Calculated properties

## γ-InSe in R3m, Ni substituting for Se (site 2 of 2), 1 in 14
r2SCAN+rVV10 results
length of lattice vector a: 3.997 Å
unit cell dimension c: 24.36 Å
average distance from the dopant site to its 3 nearest neighbors: 2.570 Å
ΔV_atom/V_atom: -4.758 %

## MgHfZrAg in P4mm, (110) surface, 6.7 Å film
HSE06 results
electron work function: 3.64 eV